Simulation summary

NbSeTi (P4/nmm), isolated sheet, 1-layer slab; LDA; mean density of states in a window of roughly ±0.2 eV centred on E_F 0.605 states/eV per atom
Y4SeS3 (Cmmm); PBEsol; average volume per atom 21.1 Å^3/atom